formula	symmetry	functional	remark	total magnetic moment per atom [Bohr magnetons per atom]
Cu4NiAl3S8	P-4, #81	DFT (r2SCAN)	the magnetic order is undecided	0.0
Ba3LaNi8SiAs7	P4mm, #99	DFT (r2SCAN)	-	0.0